According to r2SCAN on HSE06 geometries, fluorine incorporated on the oxygen sublattice neighboring fluorine incorporated on the oxygen sublattice in theta-aluminum oxide (charge -1, spin 1/2, on the O site with 3 Al at a mean 1.83 Å and the O site with 3 Al at a mean 1.79 Å, about C1 symmetry, nucleus: F with 2 Al at 1.81 to 1.82 Å, part of the defect, 3.0 Å from the atom with the most spin) (remark: in a test radical the isotropic part was over 25% off the all-electron value) has an a_iso(¹⁹F) of 34.6 MHz and an anisotropic ¹⁹F hyperfine constant b (A∥ = a + 2b) of 6.97 MHz.
According to PBEsol on HSE06 geometries, fluorine incorporated on the nitrogen sublattice neighboring cadmium incorporated on the gallium sublattice in wurtzite gallium nitride (#186) (charge 0, spin 1/2, about C1 symmetry, nucleus: F with 2 Ga at 1.96 Å and 1 Cd at 2.36 Å, part of the defect, 2.48 Å from the atom with the most spin) (remark: this charge is never the stable one; in a test radical the isotropic part was over 25% off the all-electron value) has an a_iso(¹⁹F) of 1446 MHz and an anisotropic ¹⁹F hyperfine constant b (A∥ = a + 2b) of 75.4 MHz.
At the hybrid DFT (HSE06) level, gallium incorporated on the hafnium sublattice neighboring fluorine incorporated on the oxygen sublattice in HfZrO4 (HZO) (#7) (polar orthorhombic phase, Hf and Zr in alternate (001) planes, charge +1, spin 1/2, on the O site with 2 Hf and 1 Zr at a mean 2.11 Å, about C1 symmetry, nucleus: F with 1 Hf at 2.08 Å and 1 Zr at 2.21 Å, part of the defect, 2.66 Å from the atom with the most spin) (remark: a lower, rearranged state exists; in a test radical the isotropic part was over 25% off the all-electron value) shows an a_iso(¹⁹F) of 0.28 MHz and an anisotropic ¹⁹F hyperfine constant b (A∥ = a + 2b) of 11.0 MHz.